DFT results

compound & system & functional & remark & result \\
\hline
a-Ga₂O₃ & O atom (bonded to 3 Ga at 1.84 to 1.96 Å), no defects, quench #8 & HSE06 on r²SCAN geometries & such values missed their lab check; a learned potential made the glass & quadrupole coupling C_Q of ¹⁷O 3.18 MHz \\
amorphous indium gallium oxide with an atomic In:Ga ratio of 1:5 & O atom (bonded to 3 Ga; 3.56 Å from the defect) at an O vacancy holding two H (charge +2; as one H on metal and a hydroxyl; the missing O was bonded to 1 In and 2 Ga; nearest metals Ga at 1.8 Å, Ga at 1.9 Å, In at 2.5 Å, Ga at 3.2 Å and Ga at 3.6 Å) & HSE06 on r²SCAN geometries & such values missed their lab check; a learned potential made the glass & quadrupole coupling C_Q of ¹⁷O 5.64 MHz \\
amorphous In-Ga-Zn-O (In:Ga:Zn = 2:1:3) & O atom (bonded to 3 Zn at 1.81 to 1.94 Å), no defects, quench #5 & DFT (r2SCAN) & such values missed their lab check; a learned potential made the glass & quadrupole coupling C_Q of ¹⁷O 4.85 MHz; field-gradient asymmetry η 0.33 \\
amorphous In-Ga-Zn-O (In:Ga:Zn = 1:3:6) & O atom (bonded to 1 In and 3 Zn; 2.82 Å from the defect) at an O vacancy holding two H (charge 0; as two H on metals; the missing O was bonded to 1 Ga and 3 Zn; nearest metals Ga at 1.6 Å, Zn at 2.1 Å, Zn at 2.2 Å, Zn at 2.7 Å and Zn at 3.4 Å) & HSE06 on r²SCAN geometries & such values missed their lab check; a learned potential made the glass & quadrupole coupling C_Q of ¹⁷O 1.60 MHz \\
amorphous indium zinc oxide with an atomic In:Zn ratio of 1:1 & O atom (bonded to 3 In and 1 Zn; to 3 In without the defect; 3.53 Å from the defect) at an O vacancy (charge 0; the missing O was bonded to 2 In and 2 Zn; nearest metals Zn at 1.7 Å, In at 1.8 Å, In at 2.1 Å, Zn at 2.3 Å and Zn at 3.0 Å) & HSE06 on r²SCAN geometries & such values missed their lab check; a learned potential made the glass & quadrupole coupling C_Q of ¹⁷O -1.77 MHz \\
amorphous In-Ga-Zn oxide (In:Ga:Zn = 2:3:1) & O atom (bonded to 3 Ga; to 1 In and 2 Ga without the defect; 2.64 Å from the defect) at an O vacancy holding two H (charge 0; as two H on metals; the missing O was bonded to 2 In and 1 Ga; nearest metals Ga at 1.8 Å, In at 2.1 Å, In at 2.5 Å, Ga at 3.0 Å and Zn at 3.0 Å) & DFT (r2SCAN) & such values missed their lab check; a learned potential made the glass; the sign means little, as η is near 1 & quadrupole coupling C_Q of ¹⁷O 4.47 MHz; field-gradient asymmetry η 0.91 \\
amorphous In-Ga-Zn-O (In:Ga:Zn = 4:1:1) & O atom (bonded to 3 In and 1 Zn at 2.15 to 2.24 Å), no defects, quench #6 & HSE06 on r²SCAN geometries & such values missed their lab check; a learned potential made the glass & quadrupole coupling C_Q of ¹⁷O -0.93 MHz \\
amorphous In-Zn oxide (In:Zn = 2:1) & O atom (bonded to 3 In and 1 Zn at 1.94 to 2.21 Å), defect-free, quenched sample 6 & HSE06 on r²SCAN geometries & such values missed their lab check; a learned potential made the glass & quadrupole coupling C_Q of ¹⁷O -2.31 MHz \\
amorphous Ga-Zn oxide (Ga:Zn = 1:1) & O atom (bonded to 1 Ga and 3 Zn; 2.68 Å from the defect) at an O vacancy holding one H (charge +1; as H on metal; the missing O was bonded to 2 Ga and 1 Zn; nearest metals Ga at 1.6 Å, Ga at 2.0 Å, Zn at 2.5 Å, Zn at 3.1 Å and Zn at 3.3 Å) & LAK on r²SCAN geometries & such values missed their lab check; a learned potential made the glass; the sign means little, as η is near 1 & quadrupole coupling C_Q of ¹⁷O 2.39 MHz \\
amorphous In-Ga-Zn-O (In:Ga:Zn = 1:4:1) & O atom (bonded to 2 Ga and 1 Zn; 3.50 Å from the defect) at interstitial H (charge +1; as a hydroxyl; nearest metals Ga at 2.3 Å, Zn at 2.3 Å, Ga at 2.4 Å, Ga at 2.5 Å and In at 2.8 Å) & LAK on r²SCAN geometries & such values missed their lab check; a learned potential made the glass & quadrupole coupling C_Q of ¹⁷O 4.78 MHz \\
amorphous indium gallium oxide with an atomic In:Ga ratio of 1:2 & O atom (bonded to 3 Ga at 1.83 to 1.93 Å), no defects, quench #5 & HSE06 on r²SCAN geometries & such values missed their lab check; a learned potential made the glass & quadrupole coupling C_Q of ¹⁷O 6.51 MHz \\
amorphous indium zinc oxide with an atomic In:Zn ratio of 1:5 & O atom (bonded to 1 In and 3 Zn; 2.59 Å from the defect) at interstitial H (charge -1; as H on metal; nearest metals Zn at 1.7 Å, In at 1.9 Å, In at 2.8 Å, Zn at 2.8 Å and Zn at 2.9 Å) & LAK on r²SCAN geometries & such values missed their lab check; a learned potential made the glass; usually not the lowest form at this charge; the sign means little, as η is near 1 & quadrupole coupling C_Q of ¹⁷O -2.92 MHz \\
amorphous In-Ga-Zn oxide (In:Ga:Zn = 5:1:3) & O atom (bonded to 1 In and 3 Zn; 3.28 Å from the defect) at an O vacancy (charge +2; the missing O was bonded to 2 In and 2 Zn; nearest metals In at 2.1 Å, Zn at 2.2 Å, In at 2.6 Å, Zn at 2.8 Å and In at 3.4 Å) & HSE06 on r²SCAN geometries & such values missed their lab check; a learned potential made the glass & quadrupole coupling C_Q of ¹⁷O 2.45 MHz \\
a-In₂O₃ & O atom (bonded to 4 In at 2.08 to 2.21 Å), no defects, quench #7 & HSE06 on r²SCAN geometries & such values missed their lab check; a learned potential made the glass & quadrupole coupling C_Q of ¹⁷O -2.25 MHz \\
amorphous indium zinc oxide with an atomic In:Zn ratio of 1:2 & O atom (bonded to 1 In and 3 Zn; 2.67 Å from the defect) at an O vacancy holding one H (charge -1; as H on metal; the missing O was bonded to 2 In and 2 Zn; nearest metals In at 1.9 Å, Zn at 2.1 Å, Zn at 2.1 Å, In at 2.2 Å and Zn at 3.5 Å) & DFT (r2SCAN) & such values missed their lab check; a learned potential made the glass; it may ionize in a larger cell; metals trap two of the electrons, and in HSE06 such forms are almost never as stable as charge +1 & quadrupole coupling C_Q of ¹⁷O -4.23 MHz; field-gradient asymmetry η 0.45 \\
amorphous In-Ga-Zn-O (In:Ga:Zn = 2:1:2) & O atom (bonded to 1 In, 1 Ga and 2 Zn at 1.98 to 2.13 Å), no defects, quench #6 & HSE06 on r²SCAN geometries & such values missed their lab check; a learned potential made the glass & quadrupole coupling C_Q of ¹⁷O -2.50 MHz \\